Task: estimate the r²SCAN result for Zr4CON2 [I4/mmm, #139].
Answer: volume 12 Å^3/atom